* Nb4P3Rh4Sb [P-43m, #215]: r²SCAN enthalpy of formation -0.48 eV per atom
* CN2OS2 [P212121, #19]: LDA (remark: doubtful: it includes the strain energy of another functional's geometry) enthalpy of formation 0.04 eV per atom
* ordered HgS0.25Se0.75 [Pm, #6]: r²SCAN enthalpy of formation -0.24 eV per atom
* La2O6PbSn [R-3, #148]: LDA enthalpy of formation -2.67 eV per atom
* Te4Ti [P4/mcc, #124]: LDA enthalpy of formation -0.44 eV per atom
* AuNi2Zn3 [P4/mmm, #123]: OFR2 enthalpy of formation -0.22 eV per atom
* B4NbV [Pmmm, #47], 1/1 superlattice: mBEEF enthalpy of formation -0.68 eV per atom
* AuCa2P2Pd [P-6m2, #187]: MACE-MPA-0 (machine-learned potential) enthalpy of formation -0.96 eV per atom
* ordered Hf0.5Zr2.5N [C2, #5]: HSE06 enthalpy of formation -1.02 eV per atom
* Mo2SnC [P-6m2]: mBEEF enthalpy of formation 0.24 eV per atom
* PSSe2Tl [Immm, #71]: TM enthalpy of formation -0.27 eV per atom
* CTiV [Cm, #8]: PET-OMAD-S (machine-learned potential) enthalpy of formation -0.62 eV per atom
* O6SnSrTe [P312, #149]: rev-vdW-DF2 (remark: doubtful: it includes the strain energy of another functional's geometry) enthalpy of formation -1.94 eV per atom
* Sn2Te6Ti [R-3, #148]: LDA (remark: doubtful: it includes the strain energy of another functional's geometry) enthalpy of formation -0.26 eV per atom
* half-Heusler CoGeV: RPA@r2SCAN enthalpy of formation -0.36 eV per atom
* K2O8PbSSe [R3m, #160]: GGA-PBEsol enthalpy of formation -1.52 eV per atom
* Cd3Cl3Sb [Pm, #6]: MACE-MPA-0 (machine-learned potential) enthalpy of formation -0.75 eV per atom
* Al4Ca2S7Se [Pm, #6]: TPSS (remark: doubtful: it includes the strain energy of another functional's geometry) enthalpy of formation -1.45 eV per atom
* Ga3Hf2O3Zr4 [P1, #1]: r²SCAN enthalpy of formation -1.51 eV per atom
* HgS2TeZn2 [Imm2, #44]: BEEF-vdW enthalpy of formation -0.47 eV per atom
* ScSe2Zn [R-3m, #166]: LDA enthalpy of formation -1.04 eV per atom
* Au2Cs2SSe3 [Amm2, #38]: r²SCAN enthalpy of formation -0.73 eV per atom
* Ru3Si2Ta [P4/mmm, #123]: rev-vdW-DF2 (remark: doubtful: it includes the strain energy of another functional's geometry) enthalpy of formation -0.51 eV per atom
* GaNb2PbSb2 [P-4m2, #115]: MS2 (remark: doubtful: it includes the strain energy of another functional's geometry) enthalpy of formation -0.22 eV per atom